[HISS+SOC] BeZnCd2SeTe3 in Amm2, orthorhombic: bulk modulus = 52 GPa
[HSE] RhCuTe4 in P2/m, monoclinic, at 4 GPa: mean density of states in a window of roughly ±0.2 eV centred on EF = 0.272 states/eV per atom
[PET-OMAD-S (machine-learned potential)] CaTiN2 in Pmmn, orthorhombic: E_f = -1.56 eV per atom
[M08-SO] YCsO2 in P6_3/mmc, hexagonal: calculated lowest direct bandgap = 5.141 eV